Bi<sub>2</sub>O<sub>3</sub> (010) on top of Te (10-10) by r2SCAN+rVV10 with HSE06 band edges → valence band step from Te to Bi<sub>2</sub>O<sub>3</sub> -1.58 eV
Zr<sub>2</sub>Ni/GaAs (100) interface by r2SCAN with HSE06 band edges (remark: this method failed its lab check) → n-type SBH 0.53 eV, p-type SBH 0.70 eV
amorphous Si0.7Al0.3O1.59N0.18 on 4H-SiC by dielectric-dependent PBE0 (remark: a learned potential made the glass) → calculated E<sub>g</sub> of the dielectric 8.084 eV
I-42d CuAlSe2(110) on I-42d MgGeP2(110) by r2SCAN+rVV10 with dielectric-dependent hybrid r2SCAN band edges (remark: not checked against measurements) → valence band step from MgGeP<sub>2</sub> to CuAlSe<sub>2</sub> 0.12 eV, conduction band step from MgGeP<sub>2</sub> to CuAlSe<sub>2</sub> 0.41 eV
Sn on O-terminated diamond(110) by r2SCAN meta-GGA → interfacial energy 0.61 J m⁻²
CdZnTe<sub>2</sub> (001) [zincblende (100)] on top of BaO (100) by r2SCAN+rVV10 with HSE06 band edges → valence band step from BaO to CdZnTe<sub>2</sub> 1.43 eV, conduction band step from BaO to CdZnTe<sub>2</sub> -0.26 eV
NbRh<sub>3</sub> (111)/TiO<sub>2</sub> (101) [P4<sub>2</sub>/mnm] by r2SCAN+rVV10 → shortest distance across the interface 1.96 Å, interfacial dipole energy 0.27 eV
1L-BiOCl supported on ZrTe<sub>2</sub> by r2SCAN+rVV10 with HSE06 band edges (remark: this method failed a lab check: a barrier's change between two contacts, against spectra) → p-type SBH 3.17 eV
Cd<sub>3</sub>W/amorphous ZrO<sub>2</sub> interface by r2SCAN meta-GGA (remark: a learned potential made the glass; this method failed a lab check: effective work function on HfO₂) → WF_eff 3.877 eV
ScZn/InGaP<sub>2</sub> (001) interface by r2SCAN meta-GGA → interfacial energy -0.74 J m⁻²
film of LaMg<sub>3</sub> (111) on Ge<sub>4</sub>As<sub>2</sub>Te<sub>7</sub> (0001) by r2SCAN+rVV10 with HSE06 band edges (remark: this method failed a lab check: a barrier's change between two metals on one substrate) → p-type SBH 0.24 eV
CoGa (110)/Cr<sub>5</sub>B<sub>3</sub> (101) by r2SCAN+rVV10 → work of interfacial separation 4.22 J m⁻², shortest distance across the interface 1.95 Å, contact potential difference (CPD) 0.15 eV
CaAg/β-Ga<sub>2</sub>O<sub>3</sub> (100) interface by r2SCAN with HSE06 band edges (remark: this method failed its lab check) → n-type SBH 0.07 eV, p-type SBH 4.11 eV
CaSn<sub>0.5</sub>Hf<sub>0.5</sub>O<sub>3</sub>–LaGaO<sub>3</sub> heterointerface (substrate: SrTiO<sub>3</sub>(001)) by a dielectric-dependent hybrid with spin–orbit coupling (remark: this method failed a lab check: barrier for electrons) → conduction band step from CaSn0.5Hf0.5O3 to LaGaO3 -0.685 eV
Nb<sub>3</sub>Sn (110)/InAs (110) by r2SCAN+rVV10 → shortest distance across the interface 2.58 Å, interfacial dipole energy -1.03 eV
TiSi<sub>2</sub> (010) [Cmcm]/SrBr<sub>2</sub> (001) by r2SCAN+rVV10 → shortest distance across the interface 2.45 Å, interfacial dipole energy 0.10 eV